ωB97X-D3(BJ) run on gas-phase ligand-exchange reaction PtCl2(CO)2 + SiH2Cl2 → PtHCl(CO)2 + SiHCl3 finished: distance between the newly bonded Pt and H atoms in the first product = 1.58 Å, Mayer bond index for the Pt-H bond formed in the first product = 0.85, net atomic charge of Pt in the first product by Hirshfeld partitioning = 0.22 e, r(Si–Cl) for the bond formed in the second product = 2.03 Å, Mayer bond index for the Si-Cl bond formed in the second product = 1.22, net charge on Si in the second product from Hirshfeld population analysis = 0.35 e
ωB97X-D3(BJ) run on gas-phase ligand exchange Pt(MeCp)(CH3)3 + AlH(CH3)2 → PtH(MeCp)(CH3)2 + Al(CH3)3 finished: distance between the newly bonded Pt and H atoms in the first product = 1.54 Å, Mayer bond index for the Pt-H bond formed in the first product = 0.87, net atomic charge of Pt in the first product by Hirshfeld partitioning = 0.41 e, r(Al–C) for the bond formed in the second product = 1.96 Å, Mayer bond index for the Al-C bond formed in the second product = 1.05, net charge on Al in the second product from Hirshfeld population analysis = 0.59 e
ωB97X-D3(BJ) run on gaseous PtH⁻, singlet, anion of: platinum monohydride finished: r(Pt-H) = 1.524 Å